First-principles data

- Hf3S3Te2Se [P31m], sheet, 2 layers: PBE+D3(BJ) (remark: doubtful: the gap is so narrow that the bands may be crossed or inverted) computed smallest direct gap 0.904 eV
- rhombohedral ordered Ge0.75Si0.25 [R3m], (11-20) face, H-terminated 6.0 Å slab: MS2 computed smallest direct gap 1.817 eV
- monoclinic As4Ca4GaLi [Cm]: HSE06@PBE computed smallest direct gap 0.797 eV
- rhombohedral Al4C3 [R-3m]: B3LYP computed smallest direct gap 3.603 eV
- monoclinic ordered Ga0.25Al0.75P0.25As0.75 [Cm], (010) face, 10.0-Å-thick slab: PBEsol+D3(BJ) computed smallest direct gap 1.148 eV
- tetragonal AsCaSY [P4/mmm], (110) face, 8.5-Å-thick slab: DFT-PBEsol computed smallest direct gap 0.337 eV
- anticotunnite disodium sulfide, (001) face, 8.3-Å-thick slab: HSE06@PBE computed smallest direct gap 2.835 eV
- rhombohedral CdPbTe2 [R-3m]: DFT-HSE06 computed smallest direct gap 1.346 eV